Compound	Symmetry	System	Method	Result
FePtB2	Amm2	on the lattice of FeNiB2	PBEsol	mean nearest-neighbour distance 1.917 Å; mean bond length between the Pt site and its 7 nearest neighbours 2.143 Å
CoFe4Mn2Ni	R3m	same cell size and shape as Fe4CoPt2Ni	LDA	mean nearest-neighbour distance 2.466 Å; mean bond length between the Mn site and its 14 nearest neighbours 2.658 Å
BiCl2PrSe2	P4mm	same cell size and shape as PrBiTe2Cl2	PBE+D3(BJ)	mean nearest-neighbour distance 2.819 Å; average distance from the Se site to its first coordination shell 3.114 Å
ordered Sc0.5In0.25Al0.25N	P4/mmm	same cell size and shape as Sc2GaAlN4	PBEsol	mean nearest-neighbour distance 2.071 Å; mean bond length between the In site and its 6 nearest neighbours 2.229 Å
ordered SnS0.5Se0.5	-	2D form, same cell size and shape as Pb2SSe	PBEsol	mean nearest-neighbour distance 2.617 Å; geometric thickness (center to center of the outermost atoms) 2.720 Å; mean bond length between the Sn site and its 5 nearest neighbours 2.936 Å
InO3Sc	R3	same cell size and shape as InAlO3	PBEsol	mean nearest-neighbour distance 1.992 Å; mean bond length between the Sc site and its 6 nearest neighbours 2.046 Å
MoW2Se6	-	sheet	PBEsol	mean nearest-neighbour distance 2.521 Å; geometric thickness (center to center of the outermost atoms) 3.343 Å; unit-cell parameter a 5.668 Å; mean bond length between the Se site and its 3 nearest neighbours 2.522 Å
NiCu2Ag	P4/mmm	on the lattice of NiCu2Zn	PBE	mean nearest-neighbour distance 2.549 Å; mean bond length between the Ag site and its 12 nearest neighbours 2.574 Å
CaIr2	Fd-3m	same cell size and shape as SrIr2	PBEsol	mean nearest-neighbour distance 2.859 Å; mean bond length between the Ca site and its 16 nearest neighbours 3.206 Å
ordered CuGa0.5In0.5Se2	I-4	under biaxial strain of +2.4% in the (001) plane, other dimensions fixed	PBEsol	mean nearest-neighbour distance 2.459 Å; shortest Ga–neighbor distance in the first coordination shell 2.480 Å; longest Ga–X distance (X = first-shell neighbor) 2.480 Å
ordered In0.5Al0.5P0.5Sb0.5	R3m	same cell size and shape as InGaPSb	PBE	mean nearest-neighbour distance 2.598 Å; mean bond length between the Al site and its 4 nearest neighbours 2.588 Å
CaAl2Si2	P-3m1	+3% biaxial strain in the (0001) plane, other dimensions held	PBE	mean nearest-neighbour distance 2.679 Å; shortest Si–neighbor distance in the first coordination shell 2.572 Å; longest Si–X distance (X = first-shell neighbor) 2.605 Å
ordered W0.5Mo0.5Te2	-	2D form, biaxial strain ε∥ = -2%	PBEsol	mean nearest-neighbour distance 2.697 Å; geometric thickness (center to center of the outermost atoms) 3.675 Å; shortest Te–neighbor distance in the first coordination shell 2.696 Å; longest Te–X distance (X = first-shell neighbor) 2.702 Å
MoNbS3	P2_1/m	shear strain of +0.75% between the [001] and [010] directions	r2SCAN	mean nearest-neighbour distance 2.421 Å; shortest S–neighbor distance in the first coordination shell 2.331 Å; longest S–X distance (X = first-shell neighbor) 2.793 Å
TaNiAl2	I4/mmm	on the lattice of TaNiGa2	PBEsol	mean nearest-neighbour distance 2.692 Å; mean bond length between the Al site and its 12 nearest neighbours 2.738 Å
PbS	-	sheet, on the lattice of PbSe	PBEsol	mean nearest-neighbour distance 2.632 Å; geometric thickness (center to center of the outermost atoms) 2.702 Å; mean bond length between the S site and its 5 nearest neighbours 2.971 Å
MoSeTe	R3m	shear strain of +2.25% between the [1-100] and [11-20] directions	PBE+D3(BJ)	mean nearest-neighbour distance 2.590 Å; shortest Te–neighbor distance in the first coordination shell 2.702 Å; longest Te–X distance (X = first-shell neighbor) 2.718 Å
Ag2Al5Cu3	C2/m	shear strain of +2.25% between the [001] and [010] directions	PBEsol	mean nearest-neighbour distance 2.480 Å; shortest Ag–neighbor distance in the first coordination shell 2.657 Å; longest Ag–X distance (X = first-shell neighbor) 2.782 Å
ordered ZnS0.6Se0.4	R3m	under biaxial strain of +3% in the (10-10) plane, other dimensions fixed	LDA	mean nearest-neighbour distance 2.373 Å; shortest Se–neighbor distance in the first coordination shell 2.415 Å; longest Se–X distance (X = first-shell neighbor) 2.476 Å
wurtzite mercury telluride	-	same cell size and shape as CdTe	PBEsol	mean nearest-neighbour distance 2.811 Å; mean bond length between the Hg site and its 4 nearest neighbours 2.812 Å
LaRu2P2	I4/mmm	+2.4% biaxial strain in the (110) plane, other dimensions held	r2SCAN	mean nearest-neighbour distance 2.527 Å; shortest Ru–neighbor distance in the first coordination shell 2.334 Å; longest Ru–X distance (X = first-shell neighbor) 2.334 Å
orthorhombic Sr2Si	Pnma	+1.5% biaxial strain in the (010) plane, other dimensions held	PBE	mean nearest-neighbour distance 3.250 Å; shortest Si–neighbor distance in the first coordination shell 3.227 Å; longest Si–X distance (X = first-shell neighbor) 3.882 Å
PtS4Zr	P2/m	+3% axial strain along [001] at fixed cross-section	PBE+D3(BJ)	mean nearest-neighbour distance 2.455 Å; shortest S–neighbor distance in the first coordination shell 2.423 Å; longest S–X distance (X = first-shell neighbor) 2.569 Å
SnSiO4	Cmmm	on the lattice of TiSiO4	PBE	mean nearest-neighbour distance 1.805 Å; mean bond length between the Sn site and its 6 nearest neighbours 2.004 Å